In (I4/mmm); optB86b-vdW; elastic stiffness constant C33 45.8 GPa; elastic stiffness constant C44 5.2 GPa; elastic stiffness constant C66 5.2 GPa [experiment: C33 = 44.3 GPa (tetragonal, single crystal, 300 K, adiabatic), C44 = 6.46 GPa (single crystal), C66 = 12 GPa (tetragonal, In type)]